DFT results

Compound, Space group, System, Functional, Remark, Result
rhombohedral NaLi2P, R3m, -, RPA@r²SCAN, doubtful: it includes the strain energy of another functional's geometry, formation energy -0.66 eV/atom
laitakarite (Bi4Se3), R-3m, -3% strain applied along the [1-100] axis, r²SCAN+D3(BJ), without LO-TO splitting, highest zone-center phonon frequency 171 cm-1
orthorhombic Mg3Al, Fmmm, -, PBEsol+SOC, -, density of states within about 0.4 eV of the Fermi level 0.422 states/eV per atom
rhombohedral Na2ZnSnCl6, R3, -, PET-MAD-S 1.6 (machine-learned potential), -, bulk modulus 28 GPa
hexagonal Ba2SrCl6, P-62m, +4.5% [1-100]/[0001] shear strain, HSE06+BSE, -, refractive index at 589 nm with excitons 1.963
rhombohedral AlBN2, R3m, 20 GPa, PET-MAD-S 1.6 (machine-learned potential), -, volume 7.6 Å³/atom
trigonal BaPbWO6, P312, -, r²SCAN+rVV10, -, volume 16.2 Å³/atom
KRb3Pd2O4, Cm, -, r2SCAN meta-GGA, -, mean electron effective mass 2.32 m_e
TiNi4Ga, F-43m, -, PET-OMat-S (machine-learned potential), -, longitudinal speed of sound in a polycrystal 5.928 km/s; transverse speed of sound in a polycrystal 3.093 km/s; elastic Debye temperature 446.7 K
rhombohedral Sn2HfSiO6, R3, "biaxial ε∥ = -1%, (0001) plane", r²SCAN+rVV10, -, strain normal to the (0001) plane 1.095 %
orthorhombic CoNiAgIr, Pmm2, +0.5% strain applied along the [010] axis, MS-PBEl, -, volume 13.6 Å³/atom
cubic LiMgHgP, F-43m, -, DFT (PBEsol), -, calculated smallest direct gap 0.155 eV
rhombohedral HgBe3S3Se, R3m, -, HISS, -, calculated band gap 2.64 eV
orthorhombic V2Zn5Fe, C222, -, HSE12s, doubtful: the cell isn't fully relaxed, volume 15.5 Å³/atom
monoclinic KAgAcScSe4, P2/m, -, MACE-MPA-0 (machine-learned potential), -, bulk modulus 40 GPa
monoclinic Ba3MoO6, C2/m, "biaxial ε∥ = -1%, (010) plane", DFT (PBEsol), without LO-TO splitting, highest zone-center phonon frequency 754 cm-1
monoclinic Pb6SeSTe4, C2/m, -, HSE06 hybrid DFT, -, volume 32.2 Å³/atom
tetragonal K2LiScI6, I4/m, -, DFT (PBEsol), -, mean electronic relative permittivity 4.449; long-wavelength refractive index (mean over directions) 2.109; birefringence (extraordinary less ordinary index) -0.033
CuHfO3, R3c, -, r2SCAN meta-GGA, -, density of states within about 0.4 eV of the Fermi level 0.332 states/eV per atom; spin polarisation near the Fermi level -96.82 %; highest zone-centre vibration of the computed cell 735.8 cm⁻¹; largest spin moment on one atom 0.656 μB
orthorhombic TiPt4Al, Cmmm, "biaxial ε∥ = +1%, (001) plane", EAM (force field), doubtful: it relaxed to a cell whose proportions differ from the given one's by over 8%, "energy relative to the unstrained cell 1.428 meV/atom; mean in-plane stress, positive in tension 1.436 GPa"
trigonal CaLaIr, P3m1, -, PET-MAD-S 1.6 (machine-learned potential), -, formation energy -0.45 eV/atom
trigonal Ti3SSe5, P3m1, 2 GPa, rVV10, -, lowest optical phonon at the zone centre (negative if imaginary) 31.21 cm⁻¹
trigonal Ag2In3, P-3m1, -, AM05, -, formation energy 0.01 eV/atom
monoclinic Sr2CdSn3, Cm, -, MACE-MPA-0 (machine-learned potential), -, volume 30.9 Å³/atom